Simulation summary

DFT-PBEsol run on Cu1 Ga1 O2 in I-42d finished: E_f = -1.24 eV per atom
DFT (LDA) run on Ag2 Cd1 Se1 Si1 Te3 in Cm, under biaxial strain of -3.6% in the (100) plane, other dimensions fixed finished: calculated bandgap energy = 0.35 eV
hybrid DFT (HSE06) run on TiSiS4 in I41/amd finished: calculated bandgap energy = 1.72 eV
DD-r²SCANH run on Br6 In1 Rb1 in P1 finished: calculated minimum direct band gap = 5.019 eV
DFT (r2SCAN) run on Mg2 Pb3 S5 in R-3m, +2% axial strain in the [1-100] direction finished: cell parameter a = 4.033 angstrom, lattice parameter c = 49.93 angstrom, theoretical density = 5.963 g cm⁻³, average nearest-neighbor distance ⟨dNN⟩ = 2.807 angstrom, shortest S–neighbor distance in the first coordination shell = 2.672 angstrom, maximum first-shell bond length around sulfur = 2.979 angstrom
AFQMC run on Al1 C1 Ga1 O1 in Pmm2 finished: cohesive energy of the solid = 5.311 eV per atom
DFT (r2SCAN) run on Nb1 P2 Sb2 Ti3 in P3m1 finished: E_f = -0.94 eV per atom
RPA@r²SCAN run on ScPO4 in P21/c finished: E_f = -2.71 eV per atom
hybrid DFT (HSE06) run on HfRhPt in Imm2, on the lattice of TaRhPt (remark: doubtful: it relaxed to a cell whose proportions differ from the given one's by over 8%) finished: N(E) within ~0.2 eV of EF = 0.566 states/eV per atom, average Fermi velocity = 4.364 10⁵ m/s
DFT-PBEsol run on PdAgO2 in Pmna finished: volume = 13.3 Å³/atom
PET-OMat-S (machine-learned potential) run on Au2 Ba1 Sc1 in P4/mmm finished: elastic constant C44 = 19.85 GPa, Voigt-Reuss-Hill Poisson ratio ν_VRH = 0.334, aggregate compressional wave velocity VP = 3.021 km s⁻¹, shear sound speed (polycrystalline) = 1.507 km s⁻¹, elastic Debye temperature θD = 171.5 K
mBEEF run on YNiAs in P63/mmc finished: calculated bandgap energy = 0.00 eV